{"formula": "Mg2Al3GaO8", "sg": "Cm, no. 8", "xc": "DFT (PBEsol)", "average electron effective mass [m_e]": 0.34}
{"formula": "2H-molybdenum diselenide", "case": "yttrium dopant on a molybdenum site, site fraction 1/8", "xc": "r²SCAN+D3(BJ)-ATM", "energy of substitution [eV]": 0.34}
{"formula": "Pb8Se3S3", "sg": "C2/m, no. 12", "xc": "hybrid DFT (HSE06)", "DOS near E_F (about ±0.4 eV) [states/eV per atom]": 0.320}
{"formula": "PtNi2Ag3O6", "sg": "C2/m, no. 12", "xc": "hybrid DFT (HSE06)", "remark": "doubtful: it includes the strain energy of another functional's geometry", "ΔH_f [eV/atom]": -0.67}
{"formula": "Bi2O2BrI", "sg": "P4mm, no. 99", "case": "2D slab, number of layers: 2", "xc": "HSEsol", "average electron effective mass [m_e]": 0.23}
{"formula": "CaLa2Ni2", "sg": "Cmmm, no. 65", "case": "(100)-oriented surface, d_slab = 8.3 Å", "xc": "DFT (PBEsol)", "work function φ [eV]": 2.38}
{"formula": "Zr4I4BrCl3", "sg": "P1, no. 1", "xc": "DFT (LDA)", "remark": "doubtful: it includes the strain energy of another functional's geometry", "ΔE_mix vs. Cm ZrICl and Cm ZrIBr [meV per atom]": 0.440}
{"formula": "Fe4Co2PtNi9", "sg": "Pmmm", "case": "Ga substituting for Ni (site 2 of 5), 11.1% Ga", "xc": "DFT (r2SCAN)", "DOS near E_F (about ±0.4 eV) [states/eV per atom]": 0.584, "spin polarization near the Fermi level [%]": -51.99, "net spin magnetisation per cell [μB]": 21.6, "largest single-site spin moment (m_max) [μB]": 3.238}
{"formula": "EuCr2As2", "sg": "Immm, no. 71", "case": "nickel dopant on a chromium site, site fraction 1/16", "xc": "DFT (PBEsol)", "lattice parameter a [Å]": 3.853, "lattice constant b [Å]": 3.855, "unit-cell edge length c [Å]": 11.92, "average bond length at the dopant site (8 nearest neighbors) [Å]": 2.565, "volume change per atom [%]": -0.500}
{"formula": "aluminium niobate", "sg": "I41md, no. 109", "case": "(100)-oriented surface, d_slab = 9.7 Å", "xc": "hybrid DFT (HSE06)", "mean nearest-neighbour (NN) spacing [Å]": 1.863, "film thickness t from the outermost nuclear positions [Å]": 8.951, "shortest interatomic distance [Å]": 1.800}
{"formula": "NiAu2", "sg": "I4/mmm", "case": "Ag substituting for Au, 1 in 18", "xc": "N12", "DOS near E_F (about ±0.4 eV) [states/eV per atom]": 1.140}
{"formula": "K2CdGeSe3S", "sg": "Cm", "xc": "SCAN", "remark": "doubtful: it includes the strain energy of another functional's geometry", "ΔH_f [eV/atom]": -0.95}
{"formula": "InAl3GaSb5", "sg": "Cm, no. 8", "xc": "DFT (PBEsol)", "strong-absorption edge at α = 10 × 10⁴ cm⁻¹ [eV]": 1.673, "reflectance at 589 nm [%]": 44.79, "real refractive index (589 nm)": 4.454, "real refractive index (193 nm)": 0.715, "k at 193 nm": 2.115}
{"formula": "ScAuIn5", "sg": "P4/mmm, no. 123", "case": "neutral scandium on the indium site (12-fold site), periodic cell with 28 atoms", "xc": "DFT (r2SCAN)", "DOS near E_F (about ±0.4 eV) [states/eV per atom]": 0.439}
{"formula": "Ba2Cu2SSe2", "sg": "C2/m, no. 12", "case": "neutral vacant selenium site, vs. pure elements, 28 atoms/cell", "xc": "DFT (r2SCAN)", "formation energy [eV]": 3.76}
{"formula": "Nb3Ni2", "sg": "I4/mmm, no. 139", "xc": "hybrid DFT (HSE06)", "remark": "doubtful: it includes the strain energy of another functional's geometry", "ΔH_f [eV/atom]": -0.08}
{"formula": "La2CuSi2", "sg": "C2/m, no. 12", "case": "tin dopant on a silicon site (3-fold site), site fraction 1/12", "xc": "DFT (PBEsol)", "energy of substitution [eV]": 0.43}
{"formula": "LuH2O2Cl", "sg": "P21/m, no. 11", "case": "(010)-oriented surface, d_slab = 6.9 Å", "xc": "optB88-vdW", "conduction band minimum below the vacuum level [eV]": 2.75}
{"formula": "Bi2Ti4O11", "sg": "C2/m", "xc": "DFT (PBEsol)", "lattice parameter a [Å]": 14.68, "lattice constant b [Å]": 3.766, "unit-cell edge length c [Å]": 10.14}
{"formula": "NbV5W4", "sg": "P4/mmm, no. 123", "case": "(110)-oriented surface, d_slab = 6.5 Å", "xc": "DFT (r2SCAN)", "work function φ [eV]": 4.86}
{"formula": "Zr2MoAu", "sg": "P4/mmm, no. 123", "case": "(110)-oriented surface, d_slab = 4.8 Å", "xc": "r²SCAN+SOC", "work function φ [eV]": 3.96}
{"formula": "Al4PAsSb2", "sg": "Amm2, no. 38", "case": "selenium dopant on a phosphorus site, site fraction 1/4", "xc": "DFT (PBEsol)", "remark": "doubtful", "net spin magnetisation per cell [μB]": 0.109, "largest single-site spin moment (m_max) [μB]": 0.014}
{"formula": "ZrS2", "sg": "P63mc", "xc": "r²SCAN+D3(BJ)", "atomic volume [Å³ per atom]": 23.0}
{"formula": "Rb2CdO2", "sg": "Pbcn, no. 60", "case": "(010)-oriented surface, d_slab = 9.5 Å", "xc": "hybrid DFT (HSE06)", "calculated lowest direct bandgap [eV]": 1.864}